Simulation summary

La2GdAl3Te6 (P1) | GGA-PBEsol | polycrystalline shear modulus in the Voigt-Reuss-Hill approximation: 36.12 GPa | Hill Young's modulus E_H: 88.96 GPa | highest phonon frequency at q = 0 for the cell used in the calculation: 292.4 cm^-1 | maximum local spin moment: 6.963 μ_B | energy relative to the composition-weighted average of LaAlTe2 and GdAlTe2 in their Pm forms: 3.587 meV/atom | isotropic Poisson ratio (VRH): 0.231
ZrAg2In (P4mm, tetragonal) | PET-OMAD-S (machine-learned potential) | polycrystalline shear modulus in the Voigt-Reuss-Hill approximation: 30.44 GPa | Hill Young's modulus E_H: 82.96 GPa | single-crystal elastic constant C11: 121.5 GPa | single-crystal elastic constant C12: 84.11 GPa | single-crystal elastic constant C13: 94.95 GPa | single-crystal elastic constant C33: 117.3 GPa
CuAuMnGeSe4 (I-4, tetragonal) | PET-OMat-S (machine-learned potential) | polycrystalline shear modulus in the Voigt-Reuss-Hill approximation: 17.53 GPa | Hill Young's modulus E_H: 47.63 GPa | highest phonon frequency at q = 0 for the cell used in the calculation: 230.5 cm^-1 | isotropic Poisson ratio (VRH): 0.358
CsMgCuSe2 (Cmme, orthorhombic) | PET-OMat-S (machine-learned potential) | polycrystalline shear modulus in the Voigt-Reuss-Hill approximation: 8.97 GPa | Hill Young's modulus E_H: 23.08 GPa | isotropic Poisson ratio (VRH): 0.286 | longitudinal wave speed c_L in a polycrystal: 2.661 km/s | transverse wave speed c_T in a polycrystalline solid: 1.456 km/s | Debye temperature Θ_D from the average sound velocity: 156.0 K
Sr2ZrPdO6 (Fm-3m, cubic) | LC-ωPBE | polycrystalline shear modulus in the Voigt-Reuss-Hill approximation: 108.6 GPa | Hill Young's modulus E_H: 274.0 GPa | single-crystal elastic constant C11: 397.0 GPa | single-crystal elastic constant C12: 89.07 GPa | single-crystal elastic constant C44: 85.69 GPa | highest phonon frequency at q = 0 for the cell used in the calculation: 879.9 cm^-1
KCu3O2 (P-3m1, trigonal) | MACE-MPA-0 (machine-learned potential) | polycrystalline shear modulus in the Voigt-Reuss-Hill approximation: 10.48 GPa | Hill Young's modulus E_H: 28.46 GPa | single-crystal elastic constant C11: 58.37 GPa | single-crystal elastic constant C12: 30.55 GPa | single-crystal elastic constant C13: 19.72 GPa | single-crystal elastic constant C33: 48.86 GPa
Cu2InGaTe4 (I-42m, tetragonal) | LDA | polycrystalline shear modulus in the Voigt-Reuss-Hill approximation: 22.44 GPa | Hill Young's modulus E_H: 59.44 GPa | single-crystal elastic constant C11: 75.99 GPa | single-crystal elastic constant C12: 47.19 GPa | single-crystal elastic constant C13: 46.96 GPa | single-crystal elastic constant C33: 73.90 GPa
LaAu2ZnGa (I-4m2, tetragonal) | PET-OMat-S (machine-learned potential) (remark: doubtful: it relaxed to a cell whose proportions differ from the given one's by over 8%) | polycrystalline shear modulus in the Voigt-Reuss-Hill approximation: 14.98 GPa | Hill Young's modulus E_H: 42.39 GPa | single-crystal elastic constant C11: 94.31 GPa | single-crystal elastic constant C12: 78.34 GPa | single-crystal elastic constant C13: 75.82 GPa | single-crystal elastic constant C33: 100.0 GPa
Sc3Ru2In3 (P-62m) | PET-MAD-S 1.6 (machine-learned potential) | polycrystalline shear modulus in the Voigt-Reuss-Hill approximation: 41.47 GPa | Hill Young's modulus E_H: 108.0 GPa | single-crystal elastic constant C11: 160.6 GPa | single-crystal elastic constant C12: 73.84 GPa | single-crystal elastic constant C13: 61.08 GPa | single-crystal elastic constant C33: 118.5 GPa
TaZn2 (I4/mmm, tetragonal) | PET-OMAD-S (machine-learned potential) | polycrystalline shear modulus in the Voigt-Reuss-Hill approximation: 63.79 GPa | Hill Young's modulus E_H: 166.3 GPa | isotropic Poisson ratio (VRH): 0.304 | longitudinal wave speed c_L in a polycrystal: 4.413 km/s | transverse wave speed c_T in a polycrystalline solid: 2.343 km/s | Debye temperature Θ_D from the average sound velocity: 317.2 K
MgCd3Hg2Se2Te4 (P1, triclinic) | PET-OMat-S (machine-learned potential) | polycrystalline shear modulus in the Voigt-Reuss-Hill approximation: 13.84 GPa | Hill Young's modulus E_H: 36.85 GPa | highest phonon frequency at q = 0 for the cell used in the calculation: 248.7 cm^-1 | energy relative to the composition-weighted average of Cd2HgSeTe2 and Mg2HgSeTe2 in their Cm forms: -2.362 meV/atom | isotropic Poisson ratio (VRH): 0.331 | longitudinal wave speed c_L in a polycrystal: 3.062 km/s
Pd3MgCu2 (P-3m1, trigonal) | MACE-MPA-0 (machine-learned potential) | polycrystalline shear modulus in the Voigt-Reuss-Hill approximation: 44.73 GPa | Hill Young's modulus E_H: 119.5 GPa | single-crystal elastic constant C11: 189.6 GPa | single-crystal elastic constant C12: 82.39 GPa | single-crystal elastic constant C13: 83.93 GPa | single-crystal elastic constant C33: 217.7 GPa
Zr2Ti2PbSb (I4mm, tetragonal) | PET-OMAD-S (machine-learned potential) | polycrystalline shear modulus in the Voigt-Reuss-Hill approximation: 37.55 GPa | Hill Young's modulus E_H: 101.0 GPa | single-crystal elastic constant C11: 128.8 GPa | single-crystal elastic constant C12: 100.5 GPa | single-crystal elastic constant C13: 88.75 GPa | single-crystal elastic constant C33: 172.9 GPa
Pb2CdSe3 (P-3m1, trigonal) | LDA | polycrystalline shear modulus in the Voigt-Reuss-Hill approximation: 25.75 GPa | Hill Young's modulus E_H: 68.27 GPa | single-crystal elastic constant C11: 96.88 GPa | single-crystal elastic constant C12: 47.95 GPa | single-crystal elastic constant C13: 52.24 GPa
CsNaMg2Sb2 (P-3m1, trigonal) | SevenNet-l3i5 (machine-learned potential) | polycrystalline shear modulus in the Voigt-Reuss-Hill approximation: 8.13 GPa | Hill Young's modulus E_H: 20.97 GPa | single-crystal elastic constant C11: 35.82 GPa | single-crystal elastic constant C12: 16.44 GPa | single-crystal elastic constant C13: 11.76 GPa | single-crystal elastic constant C33: 15.44 GPa
In7NP6 (I-4m2, tetragonal) | GFN1-xTB (tight binding) | polycrystalline shear modulus in the Voigt-Reuss-Hill approximation: 24.44 GPa | Hill Young's modulus E_H: 65.40 GPa | single-crystal elastic constant C11: 107.6 GPa | single-crystal elastic constant C12: 41.34 GPa | single-crystal elastic constant C13: 54.56 GPa | single-crystal elastic constant C33: 89.65 GPa
Ga3Al4As7 (I-4m2, tetragonal) | PET-MAD-S 1.6+D3(BJ) (machine-learned potential) | polycrystalline shear modulus in the Voigt-Reuss-Hill approximation: 40.36 GPa | Hill Young's modulus E_H: 101.2 GPa | single-crystal elastic constant C11: 130.2 GPa | single-crystal elastic constant C12: 24.31 GPa | single-crystal elastic constant C13: 50.44 GPa | single-crystal elastic constant C33: 104.2 GPa
Ca3NSb (P63/mmc) | PET-MAD-S 1.6 (machine-learned potential) | polycrystalline shear modulus in the Voigt-Reuss-Hill approximation: 27.01 GPa | Hill Young's modulus E_H: 66.92 GPa | single-crystal elastic constant C11: 97.44 GPa | single-crystal elastic constant C12: 21.66 GPa | single-crystal elastic constant C13: 7.69 GPa | single-crystal elastic constant C33: 115.3 GPa
Hg2ZnSe2Te (I-4m2, tetragonal) | Stillinger-Weber (force field) | polycrystalline shear modulus in the Voigt-Reuss-Hill approximation: 16.78 GPa | Hill Young's modulus E_H: 45.32 GPa | single-crystal elastic constant C11: 71.57 GPa | single-crystal elastic constant C12: 35.36 GPa | single-crystal elastic constant C13: 42.64 GPa | single-crystal elastic constant C33: 71.15 GPa
Ag2GaAlO4 (Pmma, orthorhombic) | PET-OMAD-S (machine-learned potential) | polycrystalline shear modulus in the Voigt-Reuss-Hill approximation: 53.55 GPa | Hill Young's modulus E_H: 144.1 GPa | isotropic Poisson ratio (VRH): 0.345 | longitudinal wave speed c_L in a polycrystal: 5.762 km/s | transverse wave speed c_T in a polycrystalline solid: 2.801 km/s | Debye temperature Θ_D from the average sound velocity: 415.7 K
Sc3Os3Ge2Si (P-62m, hexagonal) | MACE-MPA-0 (machine-learned potential) | polycrystalline shear modulus in the Voigt-Reuss-Hill approximation: 87.62 GPa | Hill Young's modulus E_H: 225.0 GPa | single-crystal elastic constant C11: 321.9 GPa | single-crystal elastic constant C12: 123.4 GPa | single-crystal elastic constant C13: 133.9 GPa | single-crystal elastic constant C33: 189.0 GPa
Sc2ZrAgCu2Al3 (Amm2, orthorhombic) | PET-OMat-S (machine-learned potential) | polycrystalline shear modulus in the Voigt-Reuss-Hill approximation: 48.25 GPa | Hill Young's modulus E_H: 124.2 GPa | isotropic Poisson ratio (VRH): 0.287 | longitudinal wave speed c_L in a polycrystal: 5.561 km/s | transverse wave speed c_T in a polycrystalline solid: 3.039 km/s | Debye temperature Θ_D from the average sound velocity: 388.2 K
Si3GeS4 (Cm) | r²SCAN+D3(BJ) | polycrystalline shear modulus in the Voigt-Reuss-Hill approximation: 21.69 GPa | Hill Young's modulus E_H: 52.63 GPa | highest phonon frequency at q = 0 for the cell used in the calculation: 584.1 cm^-1 | energy relative to the composition-weighted average of SiS and GeS in their Cmc21 forms: 0.500 meV/atom | isotropic Poisson ratio (VRH): 0.213
CdHg3Zn2Se6 (P3m1) | GGA-PBEsol | polycrystalline shear modulus in the Voigt-Reuss-Hill approximation: 16.97 GPa | Hill Young's modulus E_H: 46.09 GPa | single-crystal elastic constant C11: 74.76 GPa | single-crystal elastic constant C12: 43.93 GPa | single-crystal elastic constant C13: 39.27 GPa | single-crystal elastic constant C33: 95.17 GPa